* Ag$_2$CdSnSSe$_3$ (Amm2, no. 38): r2SCAN meta-GGA density of states within about 0.4 eV of the Fermi level 0.272 states/eV per atom, energy relative to the Cm order 61.77 meV/atom
* Ba$_3$Al$_2$GeSi (Imm2, no. 44): optPBE-vdW density of states within about 0.4 eV of the Fermi level 0.491 states/eV per atom
* Ge$_3$Si$_2$C (P3m1, no. 156), +3% strain applied along the [0001] axis: HSE06 hybrid DFT density of states within about 0.4 eV of the Fermi level 0.074 states/eV per atom
* AuCuBr$_6$ (P3, no. 143): r2SCAN meta-GGA density of states within about 0.4 eV of the Fermi level 0.749 states/eV per atom, energy relative to the R-3 order 12.06 meV/atom
* Al10Cu2NbTaTi2 (No. 139): PBEsol+SOC density of states within about 0.4 eV of the Fermi level 0.669 states/eV per atom
* TiTa$_3$Si$_2$C$_6$ (P3m1, no. 156): MS-PBEl density of states within about 0.4 eV of the Fermi level 0.248 states/eV per atom
* Ta$_9$Nb$_2$ (C2/m, no. 12): r2SCAN meta-GGA density of states within about 0.4 eV of the Fermi level 1.286 states/eV per atom
* SrCaMgGa$_7$ (P$\bar{4}$m2, no. 115): BEEF-vdW (remark: doubtful) density of states within about 0.4 eV of the Fermi level 0.249 states/eV per atom
* CuInSbS4 (Imma): r2SCAN+D4 density of states within about 0.4 eV of the Fermi level 0.277 states/eV per atom
* FeCoRuGe (R3m, no. 160): DFT-LDA density of states within about 0.4 eV of the Fermi level 0.962 states/eV per atom, spin polarisation near the Fermi level -50.80 %, largest spin moment on one atom 2.721 μB
* La4BiSe2S (Fmmm): r2SCAN meta-GGA density of states within about 0.4 eV of the Fermi level 0.547 states/eV per atom
* MnGa$_2$Al$_6$ (P$\bar{6}$2c, no. 190): DFT (PBEsol) density of states within about 0.4 eV of the Fermi level 0.309 states/eV per atom, shear modulus (Hill average) 63.75 GPa, Young's modulus (Hill average) 156.6 GPa, highest zone-centre vibration of the computed cell 342.5 cm⁻¹, energy relative to the P-62m order with 0% unlike pairs 58.73 meV/atom, Poisson's ratio (Hill average) 0.228